Computed values

| Formula | Space group | System | Theory | Remark | Result |
|---|---|---|---|---|---|
| near-interface Cu_Ga in an a-Al2O3/a-InGaZnO4 stack | - | in the amorphous InGaZnO4, 1.9 Å away from interface 1 | hybrid DFT (HSE06) | one site in one model; shallow levels aren't counted; includes a wider rearrangement of the stack; its depth differs with its charge | stable charge with the Fermi level at the VBM of amorphous InGaZnO4 2 e; stable charge with the Fermi level at the CBM of amorphous InGaZnO4 -1 e |
| wurtzite AlN | P63mc | Al antisite on the N site, charge -1, spin 1/2, about Cs symmetry, nucleus: Al with 4 Al at 2.25 to 2.27 Å, part of the defect and with the most spin | hybrid DFT (HSE06) | - | quadrupole coupling eQVzz/h of ²⁷Al 24.3 MHz; field-gradient asymmetry η 0.15; net spin on the atom (in its Voronoi cell) 0.382 electrons; net s spin on the atom (in its PAW sphere) 0.004 electrons; net p spin on the atom (in its PAW sphere) 0.164 electrons; net d spin on the atom (in its PAW sphere) 0.007 electrons |
| amorphous InGaZnO4 (cooled at 270 K/ps) | - | O atom (bonded to 1 In, 1 Ga and 1 Zn; 2.66 Å from the defect) at interstitial H (charge +1; as a hydroxyl; nearest metals Zn at 2.3 Å, In at 2.5 Å, Zn at 2.8 Å, In at 2.9 Å and Zn at 3.1 Å) | DFT (r2SCAN) | not checked against measurements; a learned potential made the glass; without the cell's charged background, about 0.2 eV higher per unit of positive charge; with the core hole its sign may differ | initial-state O 1s binding-energy shift (relative to its element's mean in the defect-free film) -0.05 eV; initial-state O 1s binding-energy shift (relative to the same atom without the defect) 0.26 eV |
| gaseous Ni(NMe2) | - | name: (dimethylamido)nickel | r²SCAN-D4//ωB97X-D3(BJ) | not checked against measurements; the double hybrid and the other functionals disagree | vertical ionization energy 6.88 eV; adiabatic ionization energy 6.88 eV |
| Cu | Fm-3m | free-standing 0.76 nm thick (110) film, 6 atomic layers, with 5.5 Cl atoms/nm² adsorbed in an ordered layer on the top face | PBEsol on rescaled r²SCAN geometries | this method missed its lab check on elements' work functions | work function (mean of the top and bottom faces) 5.06 eV |
| ClF3/Ge(100)-(2×1)-Cl (one Cl bonded to each dimer atom) | - | 0.78 intact molecules per nm² | HSE06-D3//r²SCAN+rVV10 | not checked against measurements; at best metastable, as a reacted form is lower in r2SCAN+rVV10 | adsorption energy (negative if bound) -0.27 eV |
| (111) surface of silicon with every outermost atom terminated by a single hydrogen atom | - | etch step (*Si)SiHCl2 + HF(g) → *SiH + SiHCl2F(g) (HF breaking the last Si-Si back bond), periodic slab with a lateral area of 1.15 nm² | HSE06-D3(BJ)//r²SCAN+rVV10 | its k-points omit Γ, so the gap may be too wide | lowest unoccupied level of the slab (after the step, with any gaseous product gone, relative to vacuum) -3.42 eV |
| Al substituting for Cu at the metastable form of the coincidence interface of Al-terminated θ-CuAl2(001) with N-terminated WC-type TaN(0001) | - | lowest-energy position, area per antisite 1.08 nm², commensurate at 3:15 surface cells, twist angle of 15°, in-plane strains of 0.1% and -3.7% in TaN | DFT (r2SCAN) | an idealized interface, with no sites tried inside the TaN; the clean interface may be only metastable; a lower structure may exist | shortest Al-Al distance from the antisite atom 2.61 Å; shortest Al-Cu distance from the antisite atom 2.68 Å; Voronoi volume of the Al antisite atom 17.6 Å³ |
| deposition of Ru(s) from RuF5(g) and 5/2 H2O(g), releasing 5/4 O2(g) and 5 HF(g) | - | - | rev-vdW-DF2 | this method missed its lab check, putting depositions too far uphill | electronic reaction energy 1.67 eV; reaction free energy with each gas at 1 bar (200 °C) -0.10 eV; reaction free energy with each gas at 1 bar (300 °C) -0.43 eV; reaction free energy with each gas at 1 bar (400 °C) -0.77 eV |
| polar o-ZrO2 with 6.25% of the cations replaced by Ba and 3.12% of the O sites left vacant as compensation | - | σ = 0, Zr30Ba2O62 SQS (one configuration), monodomain, direction 1 = longest axis, direction 3 = +P defined from the fluorite structure | DFT (r2SCAN) | not checked against measurements | elastic constant C11 313 GPa; elastic constant C22 308 GPa; elastic constant C33 326 GPa; elastic constant C23 101 GPa; elastic constant C13 90 GPa; elastic constant C12 110 GPa |
| hydrogen interstitial defect in amorphous In-Ga-Zn oxide of metal composition In:Ga:Zn = 4:1:1 | - | averaged over sites | HISS | a learned potential made the glass; not checked against measurements | transition level below conduction band (+1/-1, counting only the hydride at -1) -0.73 eV |
| Al2O3 layer on the 4H-SiC(0001) surface | - | Al atom (bonded to 4 O at 1.76 to 1.80 Å; 4.5 Å into the amorphous Al2O3 from the interface at the Si face (0001) of 4H-SiC) in a stack | PBEsol ΔSCF on HSE06 geometries | atoms' shifts narrowly missed their lab check; one small model of the interface; the frozen core made Al's shifts 12% off in test molecules | core-level Al 2p binding-energy shift (relative to the mean line inside the amorphous Al2O3) -0.06 eV; initial-state part of the Al 2p shift (relative to the mean line inside the amorphous Al2O3) -0.03 eV; final-state (screening) part of the Al 2p shift (relative to the mean line inside the amorphous Al2O3) -0.03 eV |
| β-Si3N4(0001) with 6.0 NH2 and 6.0 NH per nm² | - | reaction N-H* + SiH3(NSi2H6) → N-SiH2(NSi2H6)* + H2 (first ligand exchange), 1.50 nm² cell | r²SCAN+rVV10 | - | Bader charge of the reacting N atom at the transition state -1.87 e; Bader charge of the reacting Si atom at the transition state 3.01 e |
| isolated neutral V–Mn diatomic system | - | spin-polarized (unrestricted), lowest state found | scalar-relativistic r²SCAN | - | net number of unpaired spins (0.5 Å apart) 2; net number of unpaired spins (0.6 Å apart) 0.00; net number of unpaired spins (0.7 Å apart) 0.00; net number of unpaired spins (0.8 Å apart) 0.00; net number of unpaired spins (0.9 Å apart) 0.00; net number of unpaired spins (1 Å apart) 0.00 |
| W(110) (clean surface) | - | reaction [CH3O3S]* + Mo(CO)6 → [CH3O3S]Mo(CO)5* + CO at a full inhibitor layer of methanesulfonic acid (bound by MeSO3H → CH3SO3* + ½ H2; 6.1 per nm²), lateral cell area: 1.48 nm² | r²SCAN+rVV10 | - | reacting Mo-O distance at the transition state 3.23 Å; reacting Mo-C distance at the transition state 3.28 Å |
| non-crystalline In-Zn oxide of metal composition In:Zn = 1:2 | - | In atom (bonded to 5 O; 3.09 Å from the defect) at interstitial H (charge +1; as a hydroxyl; nearest metals Zn at 2.4 Å, Zn at 2.6 Å, Zn at 2.6 Å, Zn at 2.6 Å and Zn at 2.7 Å) | HSE06 on r²SCAN geometries | such values missed their lab check, which had only other elements; a learned potential made the glass; the structure isn't a minimum in HSE06 | quadrupole coupling C_Q of ¹¹⁵In 174 MHz |
| H at the Σ5 (210)[001] symmetric tilt grain boundary in fcc Ir | - | one solute atom per 0.83 nm² | DFT (r2SCAN) | only its sign was checked against measurements; the fracture surfaces are metastable | Rice-Wang change in the work of separation per solute atom (negative if embrittling) (solute at its most stable site on either fracture surface) -0.95 eV; change in the work of separation per area (solute at its most stable site on either fracture surface) -0.18 J/m² |
| a free-standing (10-10) film of 3 cation layers cut from wurtzite (P63mc) GaN | - | bare | r²SCAN+rVV10 | not checked against measurements | mean bond length in cation layer 1 (counted from the surface, mean of both faces) 1.900 Å; mean bond length in cation layer 2 (counted from the surface, mean of both faces) 1.949 Å |
| gas-phase reaction Hf(CH3)2Cp2 + HOSiH2OSiH2OH → Hf(OSiH2OSiH2OH)(CH3)Cp2 + CH4 | - | second reactant: a molecular model of a pair of neighbouring silanols; surface modeled: silica | PW6B95-D3(BJ)//ωB97X-D3(BJ) | not checked against measurements; a proton relay through the neighboring OH wasn't searched, and can be far lower | activation enthalpy at 298 K (from separated reactants, singlet path) -7.7 kJ/mol |
| the bcc Mo(110) / 7.8 N atoms per nm² / fcc Cu(111) junction | - | listed from the bottom up, matched at 11:14 surface cells, strained by up to 1.7%, each crystal's close-packed rows turned from the last one's by 4° | DFT (PBEsol) | the same calculation in r2SCAN missed its lab check; an idealized interface | work of separation (at the weakest cut) 2.33 J/m² |
| monoclinic HfO2 | P21/c | defect pair of a native O interstitial and a native O interstitial, charge +1, spin 1/2, about C1 symmetry, nucleus: Hf with 8 O at 2.08 to 2.26 Å, 2.21 Å from the atom with the most spin | hybrid DFT (HSE06) | the isotropic part lacks core polarization | isotropic ¹⁷⁷Hf hyperfine coupling a -14.4 MHz; axial ¹⁷⁷Hf hyperfine coupling b (A∥ = a + 2b) -0.50 MHz |
| MoOCl4* → MoCl4* + O* on Mo(321) precovered with 10.8 O/nm² | - | simulation cell of 1.11 nm² in the surface plane | rev-vdW-DF2 | this method missed its lab check on clean surfaces' barriers; the layer rearranges into a higher form than its reference, and a lower one may exist; the barrier may be far too high, as the top wasn't joined to the reactant; no saddle, as the path falls straight to the products | energy of the proposed path's top relative to the gas-phase reactant -2.79 eV |
| hydrogenated amorphous silicon nitride (SiN:H) with 20% H (modelled as Si44N62H26) | - | one H2O molecule, at one cell's lowest site, centred 2.12 Å from the nearest atom of the undisturbed glass, closest contact H to N 1.88 Å, at rest | r²SCAN+rVV10 | the glass is a bond-switching model; for the intact gas, which may also react with the glass | Bader charge of the molecule -0.03 e; longest bond length in the molecule 0.986 Å; largest displacement of an atom of the glass 0.28 Å; strain energy of the glass 0.16 eV |
| an isolated pair of neutral Mn and As atoms | - | lowest electronic state found, relative to the separate atoms | scalar-relativistic Hartree-Fock | not checked against measurements | interaction energy (2 Å apart) 1.973 eV; interaction energy (2.2 Å apart) 0.539 eV |